In-Ga-Zn oxide (amorphous, 1:3:6 metal atomic ratio), O atom (neighbours Zn at 1.95 Å (which has 4 O), In at 2.11 Å (6 O), In at 2.13 Å (5 O)), defect-free, quenched sample 7, 1 eV broadening, energy scale calibrated to ZnO's measured peak by r2SCAN with a full core hole (remark: such values missed their lab check; a learned potential made the glass) → O K-edge XANES onset energy at σ = 0.25 Mb 531.07 eV, centroid energy of the O K-edge absorption spectrum between 528 and 548 eV 538.20 eV, E_peak (O K-edge XAS, peak 1 of 3) 532.6 eV, O K-edge absorption peak energy (2nd of 3 peaks) 537.6 eV, energy of the 3rd of 3 absorption maxima at the oxygen K edge 544.9 eV
a-Ga-Zn-O (cation ratio Ga:Zn = 2:1), O atom (neighbours Ga at 1.80 Å (which has 4 O), Zn at 1.88 Å (4 O), Ga at 2.02 Å (5 O)), defect-free, quenched sample 1, 1 eV broadening, energy scale calibrated to ZnO's measured peak by r2SCAN with a full core hole (remark: such values missed their lab check; a learned potential made the glass) → O K-edge XANES onset energy at σ = 0.25 Mb 532.40 eV, centroid energy of the O K-edge absorption spectrum between 528 and 548 eV 539.00 eV, E_peak (O K-edge XAS, peak 1 of 3) 534.2 eV, O K-edge absorption peak energy (2nd of 3 peaks) 537.9 eV, energy of the 3rd of 3 absorption maxima at the oxygen K edge 544.3 eV
a-In-Ga-O (cation ratio In:Ga = 2:1), O atom (neighbours Ga at 1.85 Å (which has 4 O), In at 2.22 Å (6 O), In at 2.33 Å (6 O), In at 2.38 Å (6 O)), defect-free, quenched sample 7, 1 eV broadening, energy scale calibrated to ZnO's measured peak by LAK with a full core hole on r2SCAN geometries (remark: such values missed their lab check; a learned potential made the glass) → O K-edge XANES onset energy at σ = 0.25 Mb 531.95 eV, centroid energy of the O K-edge absorption spectrum between 528 and 548 eV 538.07 eV, E_peak (O K-edge XAS, peak 1 of 2) 534.1 eV, O K-edge absorption peak energy (2nd of 2 peaks) 537.1 eV
In-Ga-Zn oxide (amorphous, 3:2:1 metal atomic ratio), O atom (neighbours Ga at 1.82 Å (which has 4 O), In at 2.09 Å (6 O), In at 2.14 Å (6 O)), defect-free, quenched sample 4, 1 eV broadening, energy scale calibrated to ZnO's measured peak by LAK with a full core hole on r2SCAN geometries (remark: such values missed their lab check; a learned potential made the glass) → O K-edge XANES onset energy at σ = 0.25 Mb 531.74 eV, centroid energy of the O K-edge absorption spectrum between 528 and 548 eV 538.37 eV, E_peak (O K-edge XAS, peak 1 of 2) 533.3 eV, O K-edge absorption peak energy (2nd of 2 peaks) 538.9 eV
amorphous In-Ga-Zn oxide (In:Ga:Zn = 3:1:1), O atom (neighbours Ga at 1.84 Å (which has 4 O), Ga at 1.86 Å (4 O), In at 2.13 Å (5 O); 2.41 Å from the defect) at an O vacancy (charge +2; the missing O was bonded to 2 In and 1 Ga; nearest metals Ga at 2.1 Å, In at 2.2 Å, In at 2.3 Å, In at 3.1 Å and Zn at 3.4 Å), 1 eV broadening, energy scale calibrated to ZnO's measured peak by LAK with a full core hole on r2SCAN geometries (remark: such values missed their lab check; a learned potential made the glass) → O K-edge XANES onset energy at σ = 0.25 Mb 532.48 eV, centroid energy of the O K-edge absorption spectrum between 528 and 548 eV 538.49 eV, E_peak (O K-edge XAS, peak 1 of 2) 535.2 eV, O K-edge absorption peak energy (2nd of 2 peaks) 539.0 eV
InGaZnO4 (amorphous), O atom (neighbours Ga at 1.87 Å (which has 5 O), In at 1.99 Å (5 O), In at 2.17 Å (6 O); 2.56 Å from the defect) at an O vacancy (charge +2; the missing O was bonded to 2 In and 2 Ga; nearest metals In at 2.2 Å, Ga at 2.3 Å, Ga at 2.4 Å, In at 2.7 Å and Ga at 3.3 Å), 1 eV broadening, energy scale calibrated to ZnO's measured peak by r2SCAN with half a core hole (remark: such values missed their lab check; a learned potential made the glass) → O K-edge XANES onset energy at σ = 0.25 Mb 530.96 eV, centroid energy of the O K-edge absorption spectrum between 528 and 548 eV 538.83 eV, E_peak (O K-edge XAS, peak 1 of 4) 532.7 eV, O K-edge absorption peak energy (2nd of 4 peaks) 534.3 eV, energy of the 3rd of 4 absorption maxima at the oxygen K edge 538.2 eV, E_peak (O K-edge XAS, peak 4 of 4) 540.1 eV
amorphous Ga-Zn oxide (Ga:Zn = 1:1), mean spectrum of 8 random O atoms, defect-free, quenched sample 4, 1 eV broadening, energy scale calibrated to ZnO's measured peak by r2SCAN with a full core hole (remark: such values missed their lab check; a learned potential made the glass) → O K-edge XANES onset energy at σ = 0.25 Mb 532.42 eV, centroid energy of the O K-edge absorption spectrum between 528 and 548 eV 538.79 eV, X-ray energy at which the O K-edge absorption has its only peak 534.9 eV
a-In-Zn-O (cation ratio In:Zn = 1:1), O atom (neighbours Zn at 1.95 Å (which has 4 O), In at 2.10 Å (6 O), In at 2.12 Å (6 O), Zn at 2.34 Å (5 O)), defect-free, quenched sample 5, 1 eV broadening, energy scale calibrated to ZnO's measured peak by LAK with a full core hole on r2SCAN geometries (remark: such values missed their lab check; a learned potential made the glass) → O K-edge XANES onset energy at σ = 0.25 Mb 531.69 eV, centroid energy of the O K-edge absorption spectrum between 528 and 548 eV 538.10 eV, E_peak (O K-edge XAS, peak 1 of 3) 533.9 eV, O K-edge absorption peak energy (2nd of 3 peaks) 538.0 eV, energy of the 3rd of 3 absorption maxima at the oxygen K edge 540.5 eV
a-Ga-Zn-O (cation ratio Ga:Zn = 1:2), O atom (neighbours Ga at 1.84 Å (which has 4 O), Zn at 2.05 Å (4 O), Zn at 2.05 Å (4 O), Zn at 2.09 Å (4 O)), defect-free, quenched sample 5, 1 eV broadening, energy scale calibrated to ZnO's measured peak by r2SCAN with half a core hole (remark: such values missed their lab check; a learned potential made the glass) → O K-edge XANES onset energy at σ = 0.25 Mb 532.47 eV, centroid energy of the O K-edge absorption spectrum between 528 and 548 eV 538.80 eV, X-ray energy at which the O K-edge absorption has its only peak 536.3 eV
a-In-Ga-O (cation ratio In:Ga = 1:5), O atom (neighbours Ga at 1.83 Å (which has 4 O), Ga at 1.95 Å (5 O), Ga at 2.00 Å (4 O), In at 2.62 Å (6 O)), defect-free, quenched sample 5, 1 eV broadening, energy scale calibrated to ZnO's measured peak by LAK with a full core hole on r2SCAN geometries (remark: such values missed their lab check; a learned potential made the glass) → O K-edge XANES onset energy at σ = 0.25 Mb 532.35 eV, centroid energy of the O K-edge absorption spectrum between 528 and 548 eV 538.90 eV, E_peak (O K-edge XAS, peak 1 of 3) 535.0 eV, O K-edge absorption peak energy (2nd of 3 peaks) 540.4 eV, energy of the 3rd of 3 absorption maxima at the oxygen K edge 543.1 eV
a-Ga-Zn-O (cation ratio Ga:Zn = 1:5), O atom (neighbours Zn at 1.95 Å (which has 4 O), Zn at 1.97 Å (4 O), Zn at 1.97 Å (4 O), Zn at 2.00 Å (4 O)), defect-free, quenched sample 2, 1 eV broadening, energy scale calibrated to ZnO's measured peak by LAK with a full core hole on r2SCAN geometries (remark: such values missed their lab check; a learned potential made the glass) → O K-edge XANES onset energy at σ = 0.25 Mb 532.33 eV, centroid energy of the O K-edge absorption spectrum between 528 and 548 eV 538.35 eV, X-ray energy at which the O K-edge absorption has its only peak 535.1 eV
In-Ga-Zn oxide (amorphous, 2:3:1 metal atomic ratio), O atom (neighbours Ga at 1.83 Å (which has 4 O), Zn at 1.89 Å (5 O), In at 2.16 Å (5 O); 2.97 Å from the defect) at an O vacancy (charge 0; the missing O was bonded to 2 In and 1 Ga; nearest metals Ga at 1.5 Å, In at 2.4 Å, In at 2.5 Å, Zn at 2.9 Å and Ga at 2.9 Å), 1 eV broadening, energy scale calibrated to ZnO's measured peak by r2SCAN with a full core hole (remark: such values missed their lab check; a learned potential made the glass) → O K-edge XANES onset energy at σ = 0.25 Mb 531.85 eV, centroid energy of the O K-edge absorption spectrum between 528 and 548 eV 538.39 eV, E_peak (O K-edge XAS, peak 1 of 4) 533.9 eV, O K-edge absorption peak energy (2nd of 4 peaks) 535.5 eV, energy of the 3rd of 4 absorption maxima at the oxygen K edge 537.8 eV, E_peak (O K-edge XAS, peak 4 of 4) 540.3 eV